DFT results

PBEsol run on Hg2Cu2S3Te (Cm, no. 8) finished: electronic density of states near the Fermi level (within about 0.2 eV) = 0.525 states/eV per atom
revTPSS run on ZrTiSe4 (P2/m) finished: electronic density of states near the Fermi level (within about 0.2 eV) = 0.156 states/eV per atom
PBEsol run on IrCo5 (P-62m, no. 189), shear strain of +1.2% between the [1-100] and [0001] directions finished: electronic density of states near the Fermi level (within about 0.2 eV) = 1.219 states/eV per atom, spin polarization around the Fermi energy = -8.61 %, largest on-site spin moment = 1.653 Bohr magnetons, total energy per atom referenced to zero strain = 0.573 meV atom⁻¹, σ_shear = 1.376 GPa
HSE03 run on Li (Fm-3m, no. 225) finished: electronic density of states near the Fermi level (within about 0.2 eV) = 0.443 states/eV per atom, Fermi-surface average of vF = 9.015 10⁵ m/s, E − E_bcc = -6.48 meV atom⁻¹
PBEsol run on Sc4CdCu2Zn (R-3m, no. 166), ε_biax = -0.75% in the (0001) plane finished: electronic density of states near the Fermi level (within about 0.2 eV) = 0.882 states/eV per atom, total energy per atom referenced to zero strain = 1.160 meV atom⁻¹, mean in-plane stress σ∥ (positive = tensile) = -1.395 GPa
PBEsol run on LiMgPtBi (F-43m) finished: electronic density of states near the Fermi level (within about 0.2 eV) = 0.216 states/eV per atom, Fermi-surface average of vF = 6.358 10⁵ m/s, isotropic shear modulus μ (Hill approximation) = 23.45 GPa, VRH Young's modulus = 64.25 GPa, elastic modulus C11 = 97.08 GPa, elastic modulus C12 = 74.96 GPa
r2SCAN run on LaAgIn5 (P4/mmm, no. 123) finished: electronic density of states near the Fermi level (within about 0.2 eV) = 0.412 states/eV per atom, isotropic shear modulus μ (Hill approximation) = 24.15 GPa, VRH Young's modulus = 63.36 GPa, elastic modulus C11 = 93.50 GPa, elastic modulus C12 = 27.61 GPa, elastic modulus C13 = 43.79 GPa
LDA run on Ni2CuSn (Fm-3m, no. 225) finished: electronic density of states near the Fermi level (within about 0.2 eV) = 0.508 states/eV per atom, Fermi-surface average of vF = 6.536 10⁵ m/s
BEEF-vdW run on Ge5Si4C (Imm2), at 10 GPa finished: electronic density of states near the Fermi level (within about 0.2 eV) = 0.047 states/eV per atom
r2SCAN run on Pb5Ge4Sn (Imm2, no. 44) finished: electronic density of states near the Fermi level (within about 0.2 eV) = 0.183 states/eV per atom
LDA run on C11b NbSi2 (I4/mmm) finished: electronic density of states near the Fermi level (within about 0.2 eV) = 0.315 states/eV per atom, Fermi-surface average of vF = 6.757 10⁵ m/s
LDA run on FePt2Ni (P4/mmm, no. 123), shear strain of +4.5% between the [110] and [001] directions finished: electronic density of states near the Fermi level (within about 0.2 eV) = 1.080 states/eV per atom, Fermi-surface average of vF = 2.861 10⁵ m/s, spin polarization around the Fermi energy = -52.67 %, largest on-site spin moment = 2.929 Bohr magnetons, total energy per atom referenced to zero strain = 11.11 meV atom⁻¹, σ_shear = 6.156 GPa
rSCAN run on SrMg6Al2 (P4/mmm, no. 123), ε_biax = +0.75% in the (001) plane finished: electronic density of states near the Fermi level (within about 0.2 eV) = 0.350 states/eV per atom, total energy per atom referenced to zero strain = 0.521 meV atom⁻¹, mean in-plane stress σ∥ (positive = tensile) = 0.405 GPa
PBEsol run on Ti5Mo4Fe (P4/mmm, no. 123) finished: electronic density of states near the Fermi level (within about 0.2 eV) = 1.311 states/eV per atom
HSE06 run on La2Au3Al4Ge (P-4m2, no. 115), [100] axis strained uniaxially by -1% finished: electronic density of states near the Fermi level (within about 0.2 eV) = 0.306 states/eV per atom, total energy per atom referenced to zero strain = 0.620 meV atom⁻¹, σ_uniaxial (tensile > 0) = -1.067 GPa
HSE12s run on Hf2MoCd (P4/mmm, no. 123), lattice parameters set to Hf2MoIn values finished: electronic density of states near the Fermi level (within about 0.2 eV) = 0.532 states/eV per atom, Fermi-surface average of vF = 4.647 10⁵ m/s
LDA run on RuAg4Cu5 (P3m1, no. 156) finished: electronic density of states near the Fermi level (within about 0.2 eV) = 0.490 states/eV per atom, largest on-site spin moment = 0.000 Bohr magnetons
MS1 run on NbRu2Fe (P4/mmm, no. 123) finished: electronic density of states near the Fermi level (within about 0.2 eV) = 0.623 states/eV per atom, Fermi-surface average of vF = 3.522 10⁵ m/s, spin polarization around the Fermi energy = -51.02 %, largest on-site spin moment = 3.296 Bohr magnetons
N12-SX run on Ge2Ga2S5 (P-3m1) finished: electronic density of states near the Fermi level (within about 0.2 eV) = 0.053 states/eV per atom
PBEsol run on CsRbIrCl4Br2 (I-4m2, no. 119), ε_biax = +3.6% in the (001) plane (remark: doubtful: the average over energy may be far from the value at the Fermi level itself, and can even change the other way) finished: electronic density of states near the Fermi level (within about 0.2 eV) = 0.807 states/eV per atom
OFR2 run on PtZn2Al (P63/mmc) finished: electronic density of states near the Fermi level (within about 0.2 eV) = 0.219 states/eV per atom
r2SCAN run on FeMnPt3Ni (P4mm, no. 99), pressure: 6 GPa (remark: not the ground state) finished: electronic density of states near the Fermi level (within about 0.2 eV) = 0.817 states/eV per atom, spin polarization around the Fermi energy = -51.65 %, largest on-site spin moment = 3.803 Bohr magnetons
r2SCAN run on La3RuSn (Fmmm, no. 69) finished: electronic density of states near the Fermi level (within about 0.2 eV) = 0.976 states/eV per atom
rMS-RPBEl run on Pd2Ga3 (P6_3/mmc, no. 194), lattice parameters set to Pd2Sn3 values (remark: doubtful) finished: electronic density of states near the Fermi level (within about 0.2 eV) = 0.484 states/eV per atom
rSCAN run on RhLi7 (Fm-3m, no. 225), shear strain of +3.38% between the [001] and [110] directions finished: electronic density of states near the Fermi level (within about 0.2 eV) = 0.368 states/eV per atom, total energy per atom referenced to zero strain = 1.152 meV atom⁻¹, σ_shear = 0.659 GPa
AM05 run on Cd6Ag2Ga (P-3m1, no. 164) finished: electronic density of states near the Fermi level (within about 0.2 eV) = 0.290 states/eV per atom
PBEsol run on Co4PtFe4 (I4/mmm, no. 139) finished: electronic density of states near the Fermi level (within about 0.2 eV) = 0.884 states/eV per atom, spin polarization around the Fermi energy = -41.22 %, largest on-site spin moment = 2.531 Bohr magnetons
HSE06 run on YAgCuPb (F-43m, no. 216) finished: electronic density of states near the Fermi level (within about 0.2 eV) = 0.247 states/eV per atom, Fermi-surface average of vF = 10.54 10⁵ m/s
HISS run on Ni3AgSn2Sb (Cm, no. 8), ε_biax = +1.5% in the (100) plane finished: electronic density of states near the Fermi level (within about 0.2 eV) = 0.268 states/eV per atom, total energy per atom referenced to zero strain = 3.831 meV atom⁻¹, mean in-plane stress σ∥ (positive = tensile) = 2.518 GPa
LDA run on RhPt2Cu4Ni (I4/mmm, no. 139), ε_biax = -1% in the (001) plane finished: electronic density of states near the Fermi level (within about 0.2 eV) = 1.354 states/eV per atom
LDA run on Fe2Ga2Te5 (P-3m1, no. 164) (remark: not the ground state) finished: electronic density of states near the Fermi level (within about 0.2 eV) = 0.582 states/eV per atom, spin polarization around the Fermi energy = -14.85 %, largest on-site spin moment = 1.374 Bohr magnetons
PBEsol run on AuH (P6_3mc, no. 186) finished: electronic density of states near the Fermi level (within about 0.2 eV) = 0.118 states/eV per atom